DFT results

1. Nb4As3N (C2): r2SCAN (remark: doubtful: the cell and its end members may not have kept one structure) NbN–NbAs mixing energy (I41md endmembers as reference) 314.7 meV per atom
2. hcp Cu (P63/mmc), (11-20) surface, 7.7 Å film: LDA work function 4.80 eV; vs observed: Cu (Fm-3m): work function = 4.7 eV (approximate value, photoelectric)
3. SrAgAs (11-20) surface (P6_3/mmc, #194), 4.4 Å slab: r2SCAN VBM depth below vacuum 3.82 eV
4. Te2GeO6 (010) surface (P2_1/c, #14), 10.3 Å slab: PBE+D3 electron affinity 4.06 eV
5. SnBiSbS4, neutral V_S center (next to 3 Bi) in a sheet, calculated in a cell of 28 atoms: revTPSS VBM depth below vacuum 5.24 eV
6. CSi7 (P-4m2), neutral Si-on-C antisite, 32-atom cell, C-rich: SCAN (remark: doubtful: it includes the strain energy of another functional's geometry) E_f -1.81 eV
7. PtNiSi2 (Pmn21), (100) surface, 7.0 Å film: PBEsol electronic density of states near the Fermi level (within about 0.2 eV) 0.426 states/eV per atom
8. MgYAg (P31m, #157), Ca_Y center, 1-in-9 replacement: vdW-DF2 (remark: doubtful: it includes the strain energy of another functional's geometry) energy of substitution -0.16 eV
9. MgZn2O3 (P6_3mc, #186), neutral Zn_Mg center, 48 atoms per supercell, pure elements as reference: BLYP (remark: doubtful: it includes the strain energy of another functional's geometry) E_f 2.51 eV
10. Nb4C3 (R-3m, #166): PET-OMAD-S (machine-learned potential) mean atomic volume 12.3 Å^3/atom
11. GaAlPSb (Cm, #8), Ni_Al center, at a (10-10) biaxial strain of -1.5% (ordered structure's axes), site fraction 1/9: r²SCAN+rVV10 (remark: doubtful: the moment doesn't fit the electron count, so bands are partly filled on this k-mesh) total spin magnetic moment of the cell 1.333 Bohr magnetons, maximum atom-resolved spin moment 0.725 Bohr magnetons
12. Pb4S2TeSe (Fmm2, #42): MACE-MPA-0 (machine-learned potential) formation energy per atom -0.48 eV/atom